Q: What does HSE06 ΔSCF on r2SCAN+rVV10 geometries give for a surface Hf atom (bonded to 6 O, and to N of the adsorbate; 0.8 Å below the adsorbate-free surface's top heavy atom) beside the adsorbed product of the step SiH2(NEt2)2 → SiH2(NEt2)* + NEt2* on bare monoclinic HfO2(-111) (coverage 0.76 per nm²) (remark: its lab check passed, but had no case like this; its calibration, in a metal, may not carry over; the product may have lower forms; less sure for a transition metal in a compound)?
A: The core-level Hf 4f7/2 binding energy (from the vacuum level of the adsorbate-free surface, calibrated to one measured line) is 21.20 eV.